r²SCAN gives VOs (Pm-3m) a bulk modulus of 296 GPa.

r2SCAN+rVV10 predicts that monoclinic YAgMgTe3 (#11) has a bulk modulus of 48 GPa.

r²SCAN predicts that orthorhombic Ca3MgPd2 (#71) has a bulk modulus of 43 GPa.

r²SCAN predicts that hexagonal HoMgIn (#189) has a bulk modulus of 60 GPa.

r²SCAN predicts that tetragonal W2NiRu (#123) has a bulk modulus of 305 GPa.

r²SCAN predicts that monoclinic SrCa2F7 (#8) has a bulk modulus of 80 GPa.

r²SCAN gives monoclinic ZrTi5C3 (#12) a bulk modulus of 185 GPa.

r²SCAN predicts that monoclinic Ca2SnRuO6 (#14) has a bulk modulus of 174 GPa.

r²SCAN predicts that orthorhombic Mg5In2 (#72) has a bulk modulus of 45 GPa.

r2SCAN+rVV10 gives monoclinic La4Bi2AsTe (#10) a bulk modulus of 60 GPa.

r²SCAN gives triclinic Ca2LaRuO6 (#2) a bulk modulus of 141 GPa.

r²SCAN gives orthorhombic Ca7Sn3N2 (#65) a bulk modulus of 51 GPa.

r²SCAN predicts that tetragonal Ti5WPd4 (#123) has a bulk modulus of 163 GPa.

r²SCAN gives YNiGa5 (P4/mmm) a bulk modulus of 89 GPa.

r²SCAN predicts that rhombohedral Sr2Ca(PO4)2 (#166) has a bulk modulus of 101 GPa.

r²SCAN gives monoclinic Sc3Mg2Pd2 (#12) a bulk modulus of 67 GPa.

r²SCAN predicts that orthorhombic RhUS3 (#62) has a bulk modulus of 104 GPa.

r²SCAN gives hexagonal Fe6Ge2Si (#189) a bulk modulus of 175 GPa.

r²SCAN gives tetragonal NbW2Ir3 (#123) a bulk modulus of 328 GPa.

r²SCAN predicts that orthorhombic Li2S (#62) has a bulk modulus of 42 GPa. Experimentally, it has a bulk modulus of 137 GPa (anti-PbCl2 type).

r²SCAN predicts that tetragonal V4Mo3Sn (#123) has a bulk modulus of 212 GPa.

r²SCAN predicts that hexagonal LaPtIn (#189) has a bulk modulus of 94 GPa.

r²SCAN predicts that monoclinic LaRhF7 (#14) has a bulk modulus of 39 GPa.

r2SCAN+U predicts that NiSnSbO6 (C2/c) has a bulk modulus of 145 GPa.